At the DFT (r2SCAN) level, the (10-13) surface of HgWN2 (space group P63/mmc) (remark: perhaps lowered by a distortion) shows a surface energy of 0.36 J/m2.
According to r2SCAN+rVV10, the (021) surface plane of Mo₅Nb (space group Cmmm) has a surface energy of 3.54 J/m2.
According to DFT (r2SCAN), the (111) surface plane of Nb₃P (space group Pm3̄n) has a surface energy of 2.05 J/m2.
According to DFT (r2SCAN), the (202̄1) surface plane of Al₃Hf₃Ti₂ (space group P6₃/mcm) has a surface energy of 2.17 J/m2.
At the DFT (r2SCAN) level, the (110) surface plane of Nb₄Ru (space group C2/m) shows a surface energy of 2.69 J/m2.
According to DFT (r2SCAN), the (110) surface plane of GaLi₂Rh (space group F4̄3m) has a surface energy of 1.08 J/m2.
At the DFT (r2SCAN) level, the (211) surface of L12 TiIr3 (space group Pm-3m) shows a surface energy of 3.13 J/m2.
According to r2SCAN+D4, the (101̄1) surface plane of BPt (space group R3̄m) has a surface energy of 2.18 J/m2.
According to DFT (r2SCAN), the (110) surface of Ti5Ru (space group C2/m) has a surface energy of 2.22 J/m2.
At the r2SCAN+U+rVV10 level, the (101̄0) surface plane of BaF₆Ti (space group R3̄m) shows a surface energy of 0.46 J/m2.
At the DFT (r2SCAN) level, the (001) surface plane of beta-AsBiO₄ shows a surface energy of 0.61 J/m2.
According to DFT (r2SCAN), the (100) surface plane of CaCoN (space group P4₂/mmc) has a surface energy of 1.55 J/m2.
According to DFT (r2SCAN), the (0001) surface plane of AlB2-type B₂Hf has a surface energy of 4.13 J/m2.
At the DFT (PBEsol) level, the (101̄1) surface plane of AlB2-type B₂Mg (space group P6/mmm) shows a surface energy of 1.99 J/m2.
According to DFT (r2SCAN), the (101̄2) surface plane of Ga₃MgSc₅ (space group P6₃/mcm) has a surface energy of 1.38 J/m2.
According to DFT (r2SCAN), the (311) surface plane of zinc blende GaSb (space group F4̄3m) has a surface energy of 0.64 J/m2.
According to r2SCAN+U, the (221̄) surface plane of F₂MnNiO₂ (space group P2/c) has a surface energy of 1.05 J/m2.
According to DFT (r2SCAN), the (111) surface plane of L12 Ga₃Sc (space group Pm3̄m) has a surface energy of 0.84 J/m2.
At the DFT (r2SCAN) level, the (001) surface plane of AlHf₂Nb (space group Cmcm) shows a surface energy of 2.07 J/m2.
At the DFT (r2SCAN) level, the (310) surface plane of CMo₃Os₂ (space group P4₁32) shows a surface energy of 3.08 J/m2.
According to DFT (r2SCAN), the (100) surface plane of cubic perovskite NbO₃Sr has a surface energy of 1.31 J/m2.
At the r2SCAN+U level, the (101̄) surface plane of triplite (FMn₂O₄P) shows a surface energy of 0.63 J/m2.
According to DFT (r2SCAN), the (011̄2) surface plane of Ba₆CuPt (space group R3̄) has a surface energy of 0.38 J/m2.
At the r2SCAN+rVV10 level, the (211) surface plane of Hf₂Si (space group I4/mcm) shows a surface energy of 2.51 J/m2.
At the DFT (r2SCAN) level, the (2-1-12) surface of ZrSn2O6 (space group P-31m) shows a surface energy of 1.36 J/m2.
At the r2SCAN+rVV10 level, the (101) surface plane of Ag₂CdGeSe₂Te₂ (space group C2) shows a surface energy of 0.40 J/m2.
At the DFT (r2SCAN) level, the (201) surface plane of BaPd₂Sn (space group Pnma) shows a surface energy of 0.78 J/m2.
According to r2SCAN+rVV10, the (101̄2) surface plane of BaCu₂S₄Sn (space group P3₁21) has a surface energy of 0.69 J/m2.
At the DFT (r2SCAN) level, the (0001) surface of palmierite-type Ba3Nb2O8 (space group R-3m) shows a surface energy of 0.71 J/m2.
At the r2SCAN+rVV10 level, the (012̄) surface plane of BiHg₈ (space group P1̄) (remark: perhaps lowered by a distortion) shows a surface energy of 0.52 J/m2.
At the DFT (r2SCAN) level, the (112̄3) surface plane of BiHoO₃ (space group R3c) (remark: perhaps lowered by a distortion) shows a surface energy of 0.97 J/m2.
At the DFT (r2SCAN) level, the (112̄0) surface plane of Ba₃O₉Ru₂Zr (space group P6₃/mmc) shows a surface energy of 1.35 J/m2.